First-principles data

[DFT (r2SCAN)] tetragonal zirconium platinum gallium antimonide Zr₂Pt₂GaSb in I4̄2d, hydrogen in an interstitial position: interstitial hydrogen binding energy = -1.20 eV, ΔV on adding one H atom = 2.0 Å3, change in total magnetic moment of the cell on adding one H atom = 0.00 μB
[DFT-PBE] HO–Si–NH–Si(O)–OCH₃ dimer configuration (strain = −1%): combined strain and steric hindrance energy = 0.48 eV per dimer, IP = 3.62 eV
[DFT (r2SCAN)] tetragonal strontium cadmium tin sulfide SrCdSnS₄ in I4̄: calculated density = 4.02 g/cc, energy above the convex hull of competing phases = 36 meV per atom, cohesive energy = 3.69 eV atom⁻¹; vs lab value: SrCdSnS4 (orthorhombic): density = 4.128 g/cm³ (calculated from X-ray cell)
[PBEsol] GaN: GaN with 1 Mg, 2 O and 1 H added, and 1 N removed, in charge state −2, structure 06f17f: energy change from the start = -0.77 eV